{"compound": "B2ClBr5", "space_group": "Pm", "method": "DFT (LDA)", "remark": "doubtful", "average electron effective mass [m0]": 3.47}
{"compound": "TiIrRhCd", "space_group": "F-43m", "method": "DFT-PBEsol", "lowest optical phonon frequency at Γ (imaginary shown as negative) [1/cm]": 162.9}